Compound & Space group & Method & B/G & Speed of longitudinal sound waves [km s⁻¹] & Transverse sound velocity [km s⁻¹] & Average speed of sound [km s⁻¹] & θ$_D$ [K] & Minimal lattice thermal conductivity (k$_{min}$) [W/m·K] \\
\hline
Mn1 Na1 O4 V1 & Pnma, no. 62 & r²SCAN+U & 2.35 & 6.03 & 3.14 & 3.51 & 452 & 1.3 \\